Simulation summary

- Rb2HfIBr5 in I4mm, +0.75% shear strain between [110] and [001]: GGA-PBEsol average electronic part of the relative permittivity 3.668, n∞ (orientational average) 1.915
- Au₄Nb in #87: HSE bulk elastic modulus 175 GPa